Crystal & Symmetry & Case & Functional & Remark & Result \\
\hline
N on Si's site with added H near the interface of Si3N4 on Si(001) & - & 9.0 Å into the Si from interface 2 & DFT-r2SCAN & one site in one model; the passivant doesn't stay bonded at the defect; not checked against measurements & binding energy (positive = bound) relative to interstitial H located 8.5 Å into the Si, with the Fermi level at the Si valence band maximum 1.63 eV; binding energy relative to interstitial H at a depth of 8.5 Å in the Si (positive if bound) with the Fermi level at Si midgap 2.01 eV; E_bind w.r.t. interstitial H lying 8.5 Å into the Si (εF = E_CBM of Si, positive if exothermic) 1.98 eV \\
the aqueous cleavage of the Si-C bond of Si(OH)3-CH3 (a cluster model of a low-k organosilicate) by HF2⁻ & - & 2 further explicit waters, etchant at 1 mol/L, associative path & ωB97M-V/SMD//B3LYP-D4 & this method missed its lab check & Eel(reactant complex) − Eel(separated reactants) -51.1 kJ mol⁻¹; Eel(TS1, Si-F formation) − Eel(separated reactants) 1.2 kJ mol⁻¹; electronic energy ΔE of the addition intermediate referenced to the free reactants -20.9 kJ mol⁻¹; relative electronic energy of transition state 2 (Si-C scission and H transfer, separated reactants as zero) 94.4 kJ mol⁻¹; electronic energy of the post-reactive complex measured from the reactants at infinite separation -138.5 kJ mol⁻¹ \\
cassiterite (SnO2) & - & C-on-O substitution (C(O)), net spin 1 μB at charge +3 and 0 μB at charge +2 & DFT-HSE06 & it has rearranged away from the named sites; the same atoms are lower as another defect; one vibration describes it poorly; from an extrapolated curve; such barriers missed their lab check, and real ones can be far lower & classical barrier for electron capture at charge state +3 (configuration-coordinate diagram) 0.36 eV; Marcus barrier height for electron trapping at the defect with charge +3 0.16 eV; Eb (Marcus), hole capture, q = +2 0.00 eV \\
beta-Si3N4 & #176 & Hf-on-Si substitution neighboring antisite Si on the N sublattice (Hf(Si)–Si(N)), charge 0, spin 1/2, on the N site with 3 Si at a mean 1.74 Å, about C1 symmetry, nucleus: Si with 4 N at 1.71 to 1.73 Å, 5.14 Å from the atom with the most spin & PBEsol on HSE06 geometries & the isotropic part lacks core polarization & isotropic ²⁹Si hyperfine parameter A_iso -11.3 MHz; anisotropic ²⁹Si hyperfine constant b (A∥ = a + 2b) -0.81 MHz \\
EtOH adsorbed on bare monoclinic ZrO2(001) & - & coverage 0.93 per nm², intact & r2SCAN+rVV10 & the surface is metastable, as it has a lower form; at best metastable, as a reacted form is lower in r2SCAN+rVV10 & adsorbate net charge from Bader analysis 0.03 e; ΔE_vac on adsorption -0.82 eV \\
amorphous In-Zn-O with In:Zn = 1:3 & - & In atom (with a share of the trapped electrons; neighbours O at 2.09, 2.13, 2.16 and 2.63 Å; nearest metal Zn at 2.65 Å; 3.57 Å from the defect) at interstitial H (charge -1; as a hydroxyl; nearest metals Zn at 2.3 Å, Zn at 2.4 Å, Zn at 2.5 Å, Zn at 2.5 Å and Zn at 2.5 Å) & DFT-r2SCAN & such values missed their lab check, which had only other elements; a learned potential made the glass; it may ionize in a larger cell; metals trap two of the electrons, and in HSE06 such forms are almost never as stable as charge +1 & ¹¹⁵In NQCC (C_Q) -156 MHz; quadrupolar asymmetry 0.77 \\
Ta at the Σ9 (114)[1-10] symmetric tilt grain boundary in fcc Rh & - & one solute atom per 1.23 nm² & DFT-r2SCAN & only its sign was checked against measurements; the host has moments that may be an artifact; the fracture surfaces are metastable & solute-induced change in the work of separation per solute atom in the Rice-Wang model, lowest-energy site on either fracture surface (negative = embrittling) -0.19 eV; areal change in separation energy caused by the solute, for the most favorable site on either fracture surface -0.02 J/m^2 \\
a free-standing (001) film of 6 cation layers cut from monoclinic (P21/c) ZrO2 & - & 2×1 cell, bare, doped with 1 Al for Zr and 1 interstitial H per 54 Å² cell, dopants in the second cation layer & r2SCAN+rVV10 & not checked against measurements; the k-mesh can miss a band edge & dopant-side surface ionization potential 8.00 eV; ionization energy at the surface far from the dopants 8.11 eV; χ (dopant-side surface) 3.67 eV; electron affinity (EA) at the face farther from the dopants 3.79 eV; theoretical band gap (counting any surface states) 4.32 eV \\
Si-doped GaP (F-43m, 7.7×10²⁰ cm⁻³, 3.12% of P sites substituted) & - & periodic array of neutral dopants, at the undoped r2SCAN lattice, no spin-orbit coupling & LAK on r2SCAN geometries & not checked against measurements & number of mobile holes per impurity atom 1 \\
interstitial H in amorphous In-Sb oxide (In:Sb = 5:1) & - & charge +1, as a hydroxyl whose O is bonded to Sb at 2.05 Å, In at 2.44 Å, with the next O 1.77 Å from H & DFT-r2SCAN & a learned potential made the glass; this method's wavenumbers just missed their lab check & harmonic O-H stretching frequency 3297 cm^-1; O–H bond distance 0.987 Å; net Bader charge of H 0.61 e \\
Zr & #194 & vacancy-mediated Na diffusion, on Zr's site, paired with a vacancy of Zr & DFT-r2SCAN & - & μ(Na) in the lowest-energy state 0 μB; defect-induced volume change upon relaxation, lowest-energy state -7.7 Å3; shortest Na–Zr interatomic distance in the most stable configuration 3.15 Å \\
N replacing O near the interface of an amorphous Al2O3 layer on amorphous InGa3Zn2O8 & - & 0.2 Å into the amorphous InGa3Zn2O8 from interface 1, at a site bonded to 1 Al + 1 Ga + 1 Zn & TASK & one site in one model; a metastable level in HSE06; the glass itself may hold the carrier; not converged with the cell's size; the same calculation in HSE06 missed its lab check & Et − Ev (+1/0), a-InGa3Zn2O8 0.39 eV \\
the aqueous cleavage of the In-O bond of In(OH)F(H2O)-OIn(OH)2(H2O) (a cluster model of In2O3) by HF with H3O⁺ & - & 3 further explicit waters, etchant at 1 mol/L, its parts already together, a path on which the metal first binds the new group & r2SCAN-D4/SMD//B3LYP-D4 & this method missed its lab check; includes the metal's uptake of water; the metal may hold too few waters; forms with a further bridge, which can be much lower, were left out & Gibbs free energy of association of the separated reactants into the reactant complex at 25 °C -142.3 kJ mol⁻¹; activation free energy from the separated reactants to the first transition state (In–F bond formation) at 25 °C -114.0 kJ mol⁻¹; ΔG(separated reactants → intermediate) at 25 °C, with the bond still intact and a new ligand other than water on the metal -154.0 kJ mol⁻¹; ΔG of the product complex vs. separated reactants (25 °C) -120.1 kJ mol⁻¹ \\
GaSb & F-43m & Si on Sb's site at the Ga core of the 90° Shockley partial, Burgers vector 1/6⟨112⟩, line along ⟨110⟩, glide plane (111), core structure: glide set, with the double-period reconstruction, one defect per 17.3 Å of line & DFT-r2SCAN & - & nearest-neighbor distance of Si in bulk, q = -1 2.42 Å; Löwdin charge of Si in the bulk, charge state -1 -0.01 e \\
adsorbed HCOOH splitting into adsorbed HCO and OH on Mo(110) predosed with 2.3 (Cp) per nm² & - & 1.75 nm² cell & rev-vdW-DF2 & this method missed its lab check on clean surfaces' barriers & energy barrier for the surface reaction from the adsorbed initial state 0.18 eV; reverse barrier height, Eb,rev, from products at infinite separation on the surface 1.47 eV \\
B2 Zr1 & #191 & diffusion of interstitial Pd & optB86b-vdW on r2SCAN geometries & not checked against measurements & migration energy in the (001) plane 3.28 eV; upper bound on the barrier to 3D long-range migration, Em 3.44 eV; relative energy of the true interstitial configuration, referenced to the most stable configuration with the atom on a host site 2.93 eV; Em for the direct interstitial mechanism, solute never residing on a host site 0.35 eV \\
monoclinic HfO2 & #14 & La-on-Hf substitution neighboring H at an interstitial site (La(Hf)–H(i)), in its lowest form at each charge & DFT-HSE06 & not checked against measurements & change in defect formation energy at -1.5% volumetric strain under hydrostatic deformation, charge state -2, Fermi level at the VBM 313 meV; change in defect formation energy at +1.5% volumetric strain under hydrostatic deformation, charge state -2, Fermi level at the VBM -280 meV; change in defect formation energy at +2% biaxial strain in the (001) plane for charge state -2, with the Fermi level at the VBM -524 meV; formation energy change ΔE_form at the VBM for defect charge -2 (uniaxial stress ∥ [100], -1% strain) 124 meV; formation energy change ΔE_form at the VBM for defect charge -2 (uniaxial stress ∥ [100], +1% strain) -129 meV \\
clean Au(111) single-crystal surface & - & ordered monolayer of the amine C10H6F17N (R-NH2 → RNH2*, R = 1H,1H,2H,2H-perfluorodecyl), 2.29 molecules per nm², 1 per cell & rev-vdW-DF2 & not checked against measurements; without the herringbone reconstruction & grafting energy per molecule from the vapour onto the ungrafted surface (favourable when negative) -1.40 eV; reaction energy per unit area relative to the uncoated surface and gas-phase molecules (negative = favorable) -3.2 eV/nm²; substrate workfunction (WF) before SAM deposition 5.47 eV \\
clean silicon (001) surface with the 2×1 reconstruction & - & reaction B(CH3)3(g) → B(CH3)2* + CH3* (dissociative adsorption; the two halves go to the two atoms of one dimer) at whichever two nearby dimer atoms give the lowest path (bare Si and bare Si), 2.36 nm² cell & r2SCAN+rVV10 & - & post-reaction bond distance R(B-Si) of the newly formed bond 2.03 Å; post-reaction bond distance R(C-Si) of the newly formed bond 1.89 Å \\
Cu2 La1 Si2 & #139 & (110) top surface, current along [1-11], single crystal with fully diffuse surfaces & r2SCAN + a Boltzmann size-effect model & not checked against measurements; its bulk resistivity comes from a calculation that missed its lab check & film resistivity ρ at t = 5 nm, T = 295 K 24.2 uOhm cm; film resistivity ρ at t = 10 nm, T = 295 K 18.6 uOhm cm; film resistivity ρ at t = 20 nm, T = 295 K 15.5 uOhm cm \\
the reaction Si2H6* → 2 SiH3* on Si-terminated Mo3Si(110) precovered with 3.7 PF3 per nm² & - & 1.35 nm² cell & harmonic transition-state theory on rev-vdW-DF2 & this method missed its lab check on clean surfaces' barriers; the layer rearranges into a higher form than its reference, and a lower one may exist; the saddle is mainly another motion than the bond's breaking & log10(kf/s⁻¹) at 200 °C 10.9; log10(kf/s⁻¹) at 300 °C 11.1; log10(kf/s⁻¹) at 400 °C 11.3; log10 of the reverse rate constant in s⁻¹ at 300 °C, per site at unit coverages 5.9; log10(reaction probability per collision from the gas) at 300 °C, site blocking by the layer ignored 0.0 \\
(101) surface of α-cristobalite SiO2 with 4.9 NH2 groups per nm² & - & band of the Si-N stretch of NH2 bonded to Si (3 modes per cell) at the reacting site before the step N-H* + Hf(NEtMe)4 → N-Hf(NEtMe)3* + HNEtMe, 1.6 nm² cell & rev-vdW-DF2 & one of several forms of this termination & average interatomic distance in the bonds that stretch 1.719 Å \\
diffusion of the interstitial F in bulk C11b MoSi2 & - & - & RPBE & not checked against measurements & migration activation energy 0.29 eV \\
a-InGaZnO (In:Ga:Zn = 2:3:1) & - & O atom (bonded to 2 In and 1 Ga; 3.39 Å from the defect) at an O vacancy (charge +2; the missing O was bonded to 1 In and 2 Ga; nearest metals In at 1.9 Å, Ga at 2.5 Å, Ga at 2.6 Å, Ga at 3.0 Å and Ga at 3.3 Å) & DFT-r2SCAN & not checked against measurements; a learned potential made the glass; without the cell's charged background, about 0.2 eV higher per unit of positive charge; with the core hole its sign may differ & initial-state O 1s core-level shift (CLS) from the mean O binding energy in the defect-free film 0.30 eV; initial-state oxygen 1s core-electron binding energy minus that of the same atom without the defect 0.15 eV \\